PBEsol+DMFT predicts that the (1 1 0) face of MnPdGa₂ (space group P4/mmm, No. 123) (film thickness 5.9 Å) has a highest long-lived on-site d-electron moment in the paramagnetic (PM) phase of 3.249 μ_B and a largest instantaneous d-shell magnetic moment of 3.450 μ_B. PBEsol predicts that the (0 0 1) face of Pt₅NiCu₆ (space group Immm, No. 71) (film thickness 11.4 Å) has an E_surf of 2.0 J m⁻².